According to HSE12s, a V_O (q = 0) center (next to 1 Fe) in cubic Fe₃Sr₄LiO₁₂ (space group Im3̄m) (calculated in a cell of 40 atoms) (remark: doubtful) has a net spin moment of the cell of 21.28 μB. At the SCAN+rVV10 level, rhombohedral CdRb₄P₂ (space group R3̄m) shows a formation energy of -0.43 eV per atom. At the SG4 level, the (112̄0) surface plane of trigonal SnPb₂S₂Te (space group P3̄m1) (slab thickness = 4.3 Å) shows a calculated smallest direct gap of 1.587 eV. At the SOGGA level, hexagonal TiAlSiN (space group P6₃mc) (remark: doubtful: it includes the strain energy of another functional's geometry) shows a formation energy of -0.54 eV per atom. At the DFT-PBEsol level, a (001)-cut slab of GaNbF₆ (with a thickness of about 13 Å, orientation given in the ordered crystal's own axes) shows an electron affinity of 4.45 eV. At the hybrid DFT (HSE06) level, a neutral Pd-on-Sb antisite in MgPt4PdSb (space group P4/mmm) (28-atom cell) shows a density of states within about 0.4 eV of the Fermi level of 0.525 states/eV per atom. According to PET-OMat-S (machine-learned potential), orthorhombic Sn₂Cr₂AgCuSe₈ (space group Imm2) has a formation energy of -0.40 eV per atom. At the hybrid DFT (HSE06) level, the (110) surface of LaNiBi (space group F-43m) (4.7 Å film) (remark: doubtful: it includes the strain energy of another functional's geometry) shows a surface energy of 0.83 J/m². According to hybrid DFT (HSE06), trigonal Y₂SrS₃ (space group P3̄m1) has a calculated band gap of 0.00 eV. At the r2SCAN-L level, a Co_Cu center in hexagonal Al₃Cu₂La (space group P6/mmm) (1-in-18 replacement) (remark: doubtful: it includes the strain energy of another functional's geometry) shows a substitution energy of 0.01 eV. According to DFT (r2SCAN), K3RbCdP2 (space group R3m) has a bulk modulus of 17 GPa. According to HISS, the (100) surface plane of tetragonal MnK₂I₅ (space group I4mm) (slab thickness = 4.2 Å) has a magnetic moment of 0.50 μB per atom. According to optB88-vdW, a Mg_Nb center in A15 Nb₃Te (1-in-24 replacement) (remark: doubtful: it includes the strain energy of another functional's geometry) has a substitution energy of 1.54 eV. According to DFT (r2SCAN), the (101̄0) surface plane of hexagonal Sn₃Pd₂PtY₃ (space group P6̄2m) (slab thickness = 19.3 Å) has a surface energy of 1.35 J/m². At the DFT-PBEsol level, an Ag_Al (q = 0) center in orthorhombic AlAg₅Au₂ (space group Pbam) (calculated in a cell of 32 atoms) shows a density of states within about 0.4 eV of the Fermi level of 0.267 states/eV per atom. According to r2SCAN+SOC, the (100) surface plane of tetragonal GaRh₂CaGe (space group I4mm) (slab thickness = 8.3 Å) (remark: doubtful: it includes the strain energy of another functional's geometry) has a surface energy of 1.58 J/m².